When ZnHfN2 (P3m1, no. 156) (pair: Hf Zn) is calculated with a learned potential, in random cells that it relaxed and DFT didn't, the ordering energy ΔE_ord from a machine-learned interatomic potential, in cells optimised with that potential and not with DFT is 207 meV per atom.
When Nb3Sb2Te5 (I-43m, no. 217) (pair: Sb Te) is calculated with a learned potential, in random cells that it relaxed and DFT didn't, the ordering energy ΔE_ord from a machine-learned interatomic potential, in cells optimised with that potential and not with DFT is 48 meV per atom.
When MgSb2Te4 (R-3m, no. 166) (pair: Mg Sb) is calculated with a learned potential, in random cells that it relaxed and DFT didn't, the ordering energy ΔE_ord from a machine-learned interatomic potential, in cells optimised with that potential and not with DFT is 9 meV per atom.
We ran a learned potential, in random cells that it relaxed and DFT didn't on Zn2TaN3 (Cmc21, no. 36) (pair: Ta Zn) and found that its ordering energy ΔE_ord from a machine-learned interatomic potential, in cells optimised with that potential and not with DFT is 115 meV per atom.
We ran a learned potential, in random cells that it relaxed and DFT didn't on Mg2HgZn2Se5 (I-4m2) (pair: Hg Zn) and found that its ordering energy ΔE_ord from a machine-learned interatomic potential, in cells optimised with that potential and not with DFT is -1 meV per atom.
When Hf5C4N (Immm, no. 71) (pair: C N) is calculated with a learned potential, in random cells that it relaxed and DFT didn't, the ordering energy ΔE_ord from a machine-learned interatomic potential, in cells optimised with that potential and not with DFT is 3 meV per atom.
When TbMgAg (P-62m, no. 189) (pair: Ag Mg) is calculated with a learned potential, in random cells that it relaxed and DFT didn't, the ordering energy ΔE_ord from a machine-learned interatomic potential, in cells optimised with that potential and not with DFT is 116 meV per atom.